Relaxed structures from a DFT study of S on N's site next to interstitial H in GaN (P63mc)

They can include metastable forms and reference structures, such as a clean host or a free molecule. Learned potentials proposed many of the starting structures, and made any amorphous part.

A periodic cell (Ga78HN77S, charge +1, net moment 1 μB), relaxed in HSE06:
157
Lattice="11.1438 -2.7574 5.1846 -1.592 -8.2721 10.3692 6.3679 -5.5148 -10.3692" pbc="T T T"
N 7.96 -6.432 -8.41
Ga 6.36 -7.354 -7.791
N 6.362 -7.352 -5.841
N 9.567 -7.36 -5.839
N 12.737 -7.348 -5.809
N 4.765 -4.602 -5.84
Ga 6.376 -9.181 -5.189
Ga 9.554 -9.191 -5.181
Ga 7.964 -6.462 -5.245
Ga 4.777 -6.434 -5.193
Ga 11.143 -6.432 -5.187
N 7.963 -6.466 -3.288
N 6.339 -3.658 -3.288
N 6.372 -9.188 -3.234
N 9.555 -9.195 -3.23
N 12.737 -9.19 -3.231
N 15.913 -9.195 -3.239
N 4.782 -6.43 -3.233
N 11.139 -6.434 -3.233
N 3.182 -3.676 -3.236
Ga 7.965 -4.592 -2.929
Ga 4.776 -10.088 -2.589
Ga 7.962 -10.109 -2.595
Ga 11.15 -10.113 -2.598
Ga 14.326 -10.112 -2.593
Ga 6.369 -7.354 -2.605
Ga 9.556 -7.36 -2.603
Ga 12.734 -7.354 -2.593
Ga 15.91 -7.359 -2.606
Ga 4.771 -4.595 -2.606
S 7.98 -4.583 -0.656
N 11.209 -4.614 -0.662
N 6.366 -12.865 -0.629
N 4.76 -10.124 -0.639
N 7.958 -10.111 -0.638
N 11.164 -10.126 -0.646
N 14.332 -10.109 -0.64
N 6.343 -7.395 -0.644
N 9.576 -7.402 -0.642
N 12.736 -7.356 -0.639
N 3.187 -7.35 -0.643
N 4.723 -4.592 -0.644
N 3.179 -1.835 -0.633
Ga 4.769 -11.955 0.008
Ga 11.155 -11.954 -0.005
Ga 7.955 -11.943 0.004
Ga 14.33 -11.943 -0.003
Ga 6.344 -9.233 -0.003
Ga 9.58 -9.24 -0.003
Ga 12.744 -9.193 -0.003
Ga 4.77 -6.436 0.007
Ga 11.15 -6.442 0.002
Ga 14.327 -6.435 -0.008
Ga 3.129 -3.676 0
Ga 1.588 -0.915 0.008
Ga 7.961 -6.707 0.096
Ga 6.13 -3.538 0.097
N 9.552 -14.702 1.948
N 11.15 -11.95 1.947
N 3.184 -9.187 1.947
N 6.365 -9.194 1.947
N 9.56 -9.195 1.948
N 1.599 -6.428 1.945
N 4.773 -11.95 1.959
N 7.96 -11.946 1.957
N 14.329 -11.943 1.951
N 12.738 -9.19 1.95
N 7.955 -6.471 1.995
N 4.778 -6.432 1.957
N 11.139 -6.431 1.954
N 3.177 -3.678 1.95
N 6.334 -3.661 1.996
N 9.555 -3.675 2.022
Ga 6.368 -12.866 2.587
Ga 9.559 -12.864 2.581
Ga 12.74 -12.863 2.589
Ga 4.772 -10.108 2.581
Ga 7.962 -10.103 2.58
Ga 11.151 -10.115 2.59
Ga 14.329 -10.106 2.588
Ga 3.181 -7.352 2.59
Ga 6.346 -7.37 2.621
Ga 9.57 -7.368 2.618
Ga 12.735 -7.355 2.584
Ga 1.586 -4.595 2.595
Ga 4.748 -4.605 2.622
Ga 7.942 -4.606 2.586
Ga 11.162 -4.61 2.631
Ga 3.188 -1.84 2.582
Ga 6.365 -1.814 2.62
N 9.568 -12.872 4.529
N 12.739 -12.867 4.541
N 1.623 -10.113 4.54
N 4.782 -10.097 4.529
N 7.966 -10.093 4.528
N 11.147 -10.111 4.541
N 12.712 -7.356 4.536
N 3.191 -7.348 4.544
N 1.597 -4.587 4.546
N 7.951 -4.601 4.537
N 14.321 -15.624 4.567
N 6.372 -12.864 4.553
N 6.363 -7.356 4.56
N 9.55 -7.352 4.557
N 4.774 -4.599 4.561
N 11.145 -4.598 4.567
Ga 4.748 -11.932 5.125
Ga 7.993 -11.929 5.122
Ga 12.732 -14.698 5.195
Ga 11.152 -11.947 5.177
Ga 14.322 -11.945 5.181
Ga 3.198 -9.183 5.181
Ga 6.372 -9.194 5.182
Ga 9.559 -9.19 5.183
Ga 12.736 -9.192 5.178
Ga 1.607 -6.423 5.181
Ga 4.776 -6.436 5.195
Ga 7.955 -6.435 5.187
Ga 11.135 -6.438 5.195
Ga 6.367 -3.676 5.187
Ga 9.541 -3.682 5.181
N 12.73 -14.702 7.141
N 7.995 -11.929 7.076
N 11.152 -11.946 7.129
N 3.188 -9.186 7.136
N 6.369 -9.196 7.136
N 9.559 -9.187 7.133
N 1.595 -6.43 7.136
N 4.779 -6.437 7.143
N 7.958 -6.435 7.138
N 11.144 -6.435 7.14
Ga 9.564 -12.868 7.755
Ga 12.742 -12.865 7.771
Ga 1.613 -10.118 7.783
Ga 4.776 -10.104 7.766
Ga 7.968 -10.102 7.757
Ga 11.154 -10.105 7.761
Ga 6.371 -7.355 7.776
Ga 0.017 -7.342 7.795
Ga 3.186 -7.347 7.774
Ga 9.552 -7.348 7.772
N 4.746 -10.064 9.727
N 11.173 -10.094 9.71
N 7.978 -10.049 9.708
N 6.374 -7.356 9.73
N 3.177 -7.329 9.727
N 9.562 -7.327 9.725
Ga 11.201 -11.942 10.356
Ga 6.368 -9.184 10.374
Ga 3.156 -9.146 10.368
Ga 9.585 -9.147 10.356
Ga 8.242 -11.789 10.478
H 9.677 -10.959 11.358
N 11.162 -11.952 12.339
N 6.369 -9.194 12.326
N 9.556 -9.174 12.338
Ga 7.956 -10.088 13

A periodic cell (Ga78HN77S), relaxed in HSE06:
157
Lattice="11.1438 -2.7574 5.1846 -1.592 -8.2721 10.3692 6.3679 -5.5148 -10.3692" pbc="T T T"
N 7.945 -6.415 -8.403
Ga 6.365 -7.357 -7.774
N 6.372 -7.359 -5.826
N 9.563 -7.359 -5.839
N 12.733 -7.352 -5.831
N 4.769 -4.599 -5.83
Ga 6.371 -9.186 -5.17
Ga 7.967 -6.455 -5.229
Ga 4.778 -6.443 -5.207
Ga 11.142 -6.435 -5.189
N 12.74 -9.194 -3.261
N 4.784 -6.45 -3.252
N 7.965 -6.458 -3.271
N 3.177 -3.668 -3.257
N 6.337 -3.656 -3.278
N 6.369 -9.19 -3.221
N 9.555 -9.193 -3.232
N 15.931 -9.184 -3.198
N 11.141 -6.434 -3.234
Ga 7.955 -4.592 -2.853
Ga 4.747 -4.612 -2.657
Ga 4.778 -10.113 -2.588
Ga 7.962 -10.106 -2.591
Ga 11.159 -10.109 -2.611
Ga 14.329 -10.117 -2.615
Ga 6.372 -7.356 -2.598
Ga 9.559 -7.36 -2.6
Ga 12.735 -7.366 -2.608
Ga 15.914 -7.352 -2.596
N 11.171 -10.124 -0.655
N 14.333 -10.115 -0.651
N 12.738 -7.359 -0.651
N 4.643 -4.622 -0.723
N 6.368 -12.863 -0.632
N 4.764 -10.125 -0.636
N 7.958 -10.092 -0.636
N 3.185 -7.361 -0.64
N 6.348 -7.384 -0.64
N 9.587 -7.394 -0.646
S 7.898 -4.557 -0.563
N 11.205 -4.603 -0.643
N 3.194 -1.835 -0.634
Ga 5.972 -3.447 -0.083
Ga 4.771 -11.956 0.009
Ga 11.154 -11.951 -0.003
Ga 7.945 -11.922 0.003
Ga 14.327 -11.946 -0.001
Ga 6.341 -9.219 0.007
Ga 9.589 -9.237 -0.001
Ga 12.751 -9.196 -0.009
Ga 4.769 -6.429 -0.004
Ga 11.158 -6.443 0.013
Ga 14.323 -6.433 -0.02
Ga 3.093 -3.677 0.011
Ga 1.606 -0.91 0.017
Ga 7.975 -6.719 0.127
N 5.733 -3.308 1.745
N 11.161 -11.958 1.949
N 3.18 -9.186 1.947
N 9.597 -9.248 1.948
N 12.756 -9.202 1.946
N 4.772 -6.409 1.947
N 9.475 -14.571 1.953
N 14.332 -11.955 1.954
N 4.768 -11.939 1.962
N 7.928 -11.899 1.955
N 6.351 -9.17 1.956
N 8.045 -6.604 2.009
N 11.172 -6.452 1.962
N 1.579 -6.441 1.957
H 6.645 -3.841 2.007
N 3.027 -3.671 1.955
N 9.737 -3.671 2.016
Ga 6.362 -12.852 2.591
Ga 12.745 -12.88 2.588
Ga 9.525 -12.788 2.596
Ga 4.774 -10.098 2.582
Ga 7.955 -10.071 2.583
Ga 11.18 -10.137 2.596
Ga 14.338 -10.121 2.59
Ga 9.627 -7.432 2.635
Ga 12.753 -7.369 2.587
Ga 3.18 -7.349 2.584
Ga 6.37 -7.326 2.624
Ga 1.511 -4.608 2.614
Ga 4.618 -4.583 2.6
Ga 11.251 -4.623 2.64
Ga 3.174 -1.827 2.572
Ga 6.285 -1.706 2.601
Ga 8.077 -4.671 2.653
N 9.56 -12.861 4.546
N 12.74 -12.882 4.542
N 1.621 -10.113 4.528
N 4.785 -10.096 4.533
N 7.97 -10.097 4.536
N 11.156 -10.131 4.549
N 12.695 -7.373 4.536
N 3.188 -7.342 4.536
N 4.773 -4.595 4.538
N 14.331 -15.638 4.575
N 6.371 -12.862 4.556
N 6.369 -7.351 4.566
N 9.569 -7.391 4.576
N 1.585 -4.597 4.563
N 11.186 -4.613 4.582
N 8.05 -4.653 4.667
Ga 4.755 -11.932 5.135
Ga 7.981 -11.93 5.148
Ga 6.416 -3.706 5.127
Ga 12.736 -14.719 5.185
Ga 11.155 -11.961 5.186
Ga 14.323 -11.954 5.18
Ga 3.195 -9.177 5.165
Ga 6.38 -9.187 5.176
Ga 9.57 -9.215 5.202
Ga 12.735 -9.202 5.188
Ga 7.981 -6.472 5.225
Ga 1.599 -6.43 5.191
Ga 4.782 -6.429 5.184
Ga 11.13 -6.448 5.21
Ga 3.186 -3.676 5.185
Ga 9.593 -3.691 5.223
N 12.731 -14.708 7.136
N 11.147 -11.957 7.138
N 7.984 -11.939 7.105
N 3.192 -9.169 7.111
N 6.39 -9.194 7.127
N 1.589 -6.425 7.141
N 4.777 -6.435 7.136
N 9.558 -9.206 7.154
N 7.948 -6.46 7.175
N 11.092 -6.436 7.155
Ga 4.78 -10.073 7.719
Ga 9.562 -12.874 7.771
Ga 12.741 -12.872 7.765
Ga 1.633 -10.111 7.778
Ga 7.968 -10.113 7.782
Ga 11.145 -10.125 7.786
Ga 0.004 -7.355 7.782
Ga 6.36 -7.36 7.787
Ga 9.53 -7.366 7.798
Ga 3.18 -7.336 7.77
N 7.992 -10.077 9.74
N 11.152 -10.112 9.741
N 4.739 -9.98 9.652
N 6.372 -7.36 9.739
N 3.168 -7.299 9.719
N 9.56 -7.341 9.747
Ga 11.205 -11.95 10.377
Ga 6.37 -9.194 10.374
Ga 9.581 -9.157 10.39
Ga 3.147 -9.107 10.379
Ga 8.219 -11.822 10.503
N 11.211 -11.947 12.326
N 6.363 -9.212 12.324
N 9.553 -9.189 12.339
Ga 7.96 -10.13 13.001
